DFT results

RhAg6 (I4/mmm) | HISS | calculated band gap: 0.00 eV